Simulation summary

ordered Mg0.1Cd0.1Zn0.8Se (P3m1) (-1.5% biaxial strain in the (10-10) plane) was studied in PET-OMAD-S (machine-learned potential), where its energy relative to the unstrained cell equals 3.407 meV/atom and its mean in-plane stress, positive in tension equals -1.565 GPa. Within GFN1-xTB (tight binding), ordered Si0.5Ge0.5 (Ama2) (+1.6% uniaxial strain along [100]) is found to have an energy relative to the unstrained cell of 1.882 meV/atom and a uniaxial stress, positive in tension of 1.627 GPa. Within PET-MAD-S 1.6 (machine-learned potential), TiSn2Si3O12 (P2) (+2% biaxial strain in the (100) plane) is found to have an energy relative to the unstrained cell of 1.909 meV/atom and a mean in-plane stress, positive in tension of 1.011 GPa. zinc-blende BP (F-43m) (+2.25% biaxial strain in the (001) plane, other dimensions held) was studied in PET-OMat-S (machine-learned potential), where its energy relative to the unstrained cell equals 13.41 meV/atom and its mean in-plane stress, positive in tension equals 7.829 GPa. CdZn5S5Se (P3m1) (+1.6% biaxial strain in the (10-10) plane, other dimensions held) was studied in PBE, where its energy relative to the unstrained cell equals 4.541 meV/atom and its mean in-plane stress, positive in tension equals 2.238 GPa. ReO3-type WO3 (+1.6% uniaxial strain along [001]) was studied in SevenNet-l3i5 (machine-learned potential), where its energy relative to the unstrained cell equals 6.365 meV/atom and its uniaxial stress, positive in tension equals 8.630 GPa. Within CHGNet 0.3.0 (machine-learned potential), Ba2Sb2O5 (P21/c) (+2% biaxial strain in the (001) plane, other dimensions held) is found to have an energy relative to the unstrained cell of 3.931 meV/atom and a mean in-plane stress, positive in tension of 1.383 GPa. Within PBE+D4, Cd5ZnO6 (P-3m1) (+4.5% biaxial strain in the (0001) plane) is found to have an energy relative to the unstrained cell of 29.62 meV/atom and a mean in-plane stress, positive in tension of 8.008 GPa. Within LDA, 2H-CuInO2 (P6_3/mmc) (-1.2% biaxial strain in the (0001) plane) is found to have an energy relative to the unstrained cell of 2.388 meV/atom and a mean in-plane stress, positive in tension of -2.465 GPa. Within CHGNet 0.3.0 (machine-learned potential), FeGe2 (Fmmm) (+2% biaxial strain in the (110) plane) is found to have an energy relative to the unstrained cell of 3.078 meV/atom and a mean in-plane stress, positive in tension of 1.989 GPa. Within SevenNet-0 (machine-learned potential), Ta2WRu9 (P4/mmm) (-0.5% biaxial strain in the (001) plane) is found to have an energy relative to the unstrained cell of 0.344 meV/atom and a mean in-plane stress, positive in tension of -0.733 GPa. Al3P2As (P3m1) (+0.8% biaxial strain in the (0001) plane) was studied in GFN1-xTB (tight binding), where its energy relative to the unstrained cell equals 1.229 meV/atom and its mean in-plane stress, positive in tension equals 1.119 GPa. Within PET-OMAD-S (machine-learned potential), TaNb3CN3 (Pmm2) (-1% uniaxial strain along [001]) is found to have an energy relative to the unstrained cell of 1.528 meV/atom and a uniaxial stress, positive in tension of -4.598 GPa. ordered In0.5Ga0.5N (P-4m2) (+3% uniaxial strain along [110]) was studied in PBEsol, where its energy relative to the unstrained cell equals 4.547 meV/atom and its uniaxial stress, positive in tension equals 3.784 GPa. ordered Mg0.75Zn0.25S0.5Se0.5 (I4/mmm) (+0.75% uniaxial strain along [100]) was studied in MACE-MPA-0 (machine-learned potential), where its energy relative to the unstrained cell equals 0.347 meV/atom and its uniaxial stress, positive in tension equals 0.770 GPa. A two-dimensional crystal of MoS2 (+1.2% biaxial strain in its plane) was studied in PBE, where its energy relative to the unstrained cell equals 4.310 meV/atom and its mean in-plane stress, positive in tension equals 1.906 N/m.